the magnesium cadmium mercury sulfide MgCdHg3S5 (R3m, rhombohedral) was studied in PET-MAD-S 1.6 (machine-learned potential), where its bulk modulus B equals 56 GPa.
O11Sc2Si4 (P-1, triclinic) was studied in HSE06+D3(BJ), where its bulk modulus B equals 69 GPa.
Within PET-OMAD-S (machine-learned potential), the Mg-Cd-Pt-In compound MgCdPt2In2 (P-4m2, tetragonal) is found to have a bulk modulus B of 91 GPa.
Within PBEsol, KAs4O6Br (P6/mmm) is found to have a bulk modulus B of 39 GPa.